Computed values

According to DFT-r2SCAN, Cs2BaV2O7 (space group No. 166) has a hull distance of 45 meV atom⁻¹, a crystal binding energy relative to isolated atoms of 5.42 eV atom⁻¹ and a density of 3.60 g/cm³.